{"formula": "marcasite-type RuTe2", "sg": "Pnnm", "case": "(010) surface", "xc": "r2SCAN meta-GGA", "γ_surf [J/m2]": 1.0}
{"formula": "RbMoO2(AsO4)", "sg": "Fddd", "xc": "r2SCAN meta-GGA", "self-trapped electron level depth [eV]": 1.31, "electron self-trapping energy [eV]": 0.43, "self-trapping energy E_ST of an electron polaron on a metal or metalloid atom [eV]": 0.43}
{"formula": "Ca2Al2O5", "sg": "Ima2", "xc": "r2SCAN meta-GGA", "density [g/cc]": 3.51, "energy relative to competing phases [meV per atom]": -1, "atomization energy per atom [eV atom⁻¹]": 6.15, "experiment": "density = 3480 kg/m³ (orthorhombic, prepared at 2500 MPa, X-ray density)"}
{"formula": "orthorhombic As3Ge3K", "sg": "Pnma, #62", "case": "As on the Ge site", "xc": "the study of a defect in HSE06 (with r2SCAN's lattice and size correction)", "HSE06 donor ionization energy [eV]": 0.37, "HSE06 defect acceptor level above the VBM [eV]": 1.20, "deepest defect level from the nearest band edge (HSE06) [eV]": 0.37}
{"formula": "Cs2AgSbCl6 double perovskite", "sg": "Fm-3m", "xc": "G0W0 with the Bethe-Salpeter equation (from r2SCAN)", "remark": "estimated for the indirect exciton, with the direct one at 3.40 eV", "computed optical band gap (G0W0-BSE) [eV]": 2.23}
{"formula": "zinc-blende MgSe", "sg": "F-43m, #216", "xc": "r2SCAN+rVV10", "Fröhlich coupling constant for electrons": 0.69, "large-polaron binding energy E_p (electrons) [meV]": 29.9, "effective mass of the large electron polaron [m_e]": 0.240, "dimensionless Fröhlich parameter α (holes)": 1.80, "large-polaron binding energy E_p (holes) [meV]": 79.3, "large-polaron mass m_pol (holes) [m_e]": 2.077}
{"formula": "rhombohedral Bi6O12V", "sg": "R-3, #148", "xc": "r2SCAN+rVV10", "average volume per atom [Å³ per atom]": 14}
{"formula": "trechmannite (AgAsS2)", "xc": "HSE06 hybrid DFT", "computed energy band gap [eV]": 2.2, "experiment": "AgAsS2 (phase not stated): band gap = 2.08 eV (295 K, indirect, polarization perpendicular to crystal axis, indirect absorption edge)"}
{"formula": "monoclinic BaP2", "sg": "P21/c, #14", "xc": "r2SCAN meta-GGA", "E_f [eV atom⁻¹]": -1.0}
{"formula": "tetragonal CaPd4Sn2", "sg": "P42/mnm, #136", "case": "(100) surface plane", "xc": "RPBE", "DFT (RPBE) adsorption energy for H* [eV]": -0.24, "DFT (RPBE) adsorption energy for O* [eV]": -0.17, "DFT-RPBE ΔΔE_ads(H − O) [eV]": -0.07}
{"formula": "wurtzite BrLi", "sg": "P63mc, #186", "xc": "HSE06 hybrid DFT", "computed energy band gap [eV]": 6.2, "experiment": "BrLi (NaCl structure, Fm-3m): band gap = 7.95 eV"}
{"formula": "Pr3NSe3", "sg": "Pnma", "case": "(100) surface", "xc": "r2SCAN+rVV10", "remark": "4f levels left out", "electron affinity (semilocal DFT) [eV]": 3.70, "semilocal ionization energy [eV]": 4.95}
{"formula": "MgZn2Te3", "sg": "Cc", "case": "La on Zn's site", "xc": "the study of a defect in HSE06 (with r2SCAN+rVV10's lattice and size correction)", "HSE06 defect acceptor level above the VBM [eV]": 2.23, "deepest defect level from the nearest band edge (HSE06) [eV]": 0.36, "ionisation energy of the La donor (E_CBM − E_D) from HSE06 [eV]": 0.36}
{"formula": "hexagonal O9Sr3Te2", "sg": "P63/mmc, #194", "xc": "r2SCAN meta-GGA", "E_f [eV atom⁻¹]": -2.1}
{"formula": "tetragonal B15Cu16InSe32", "sg": "I-4, #82", "xc": "r2SCANh", "average volume per atom [Å³ per atom]": 17}
{"formula": "FeNiAs4", "sg": "P21/c", "xc": "r2SCAN meta-GGA", "average volume per atom [Å³ per atom]": 16}